Calculated properties

Formula  Space group  Functional  Formation energy [eV atom⁻¹]
HfVB4  Pbam  r2SCAN  -0.80